Calculated properties

Within PBE, CaSi (P63/mmc) is found to have a density of states within about 0.2 eV of the Fermi energy of 0.360 states/eV per atom, a Fermi-surface average of v_F of 9.167 10⁵ m/s and a relative energy E_rel (reference: Cmcm structure) of 492.5 meV/atom.
HgZnS2 (P3m1) (P3m1 order with 25% unlike pairs) was studied in PBEsol, where its cell parameter a equals 3.953 Å, its lattice constant c equals 13.14 Å, its theoretical density equals 6.162 g cm⁻³ and its mean nearest-neighbour (NN) spacing equals 2.394 Å.
CuNa2O2 (Immm) was studied in PBEsol (remark: doubtful: the run may have ended in a false, metastable or unconverged electronic or spin state), where its density of states within about 0.2 eV of the Fermi energy equals 0.600 states/eV per atom and its max. atomic spin moment m_s equals 0.000 Bohr magnetons.
Within PET-OMat-S (machine-learned potential), GeSiO4 (I41md) (+0.75% uniaxial strain along [001]) is found to have a volume of 9 Å^3/atom.
Within PBEsol, indium niobate (Cmmm) is found to have a formation energy from the elements of -2.3 eV per atom.
α-silicon nitride (P31c) (+3% biaxial strain in the (11-20) plane, other dimensions held) was studied in PBEsol, where its directional harmonic mean hole mass ⟨1/m_h*⟩⁻¹ equals 1.484 m_e, its ΔE vs. the undeformed cell equals 30.85 meV/atom and its average in-plane stress (tensile positive) equals 14.91 GPa.
AlVScAs (Pm) (+2.25% shear strain between [100] and [010]) was studied in PBE, where its density of states within about 0.2 eV of the Fermi energy equals 0.481 states/eV per atom.
rock-salt HgSe (Fm-3m) was studied in MS2 (remark: doubtful: it includes the strain energy of another functional's geometry), where its formation energy from the elements equals -0.1 eV per atom. Experimentally, HgSe (sphalerite, F-43m) has a formation enthalpy of -58.6 kJ/mol.
Within PBE, In4SiGe3O14 (R-3m) (-1% uniaxial strain along [1-100]) is found to have a ΔE vs. the undeformed cell of 0.634 meV/atom and an applied uniaxial stress (σ > 0 for tension) of -1.918 GPa.
Within AM05, ZrGe2SiO8 (P3m1) is found to have an electron effective mass m* of 0.48 m_e.
Co2InLiO4 (C2/m) was studied in RPBE, where its volume equals 11 Å^3/atom.
zinc germanium nitride (R3m) was studied in r2SCAN, where its formation energy from the elements equals -0.1 eV per atom.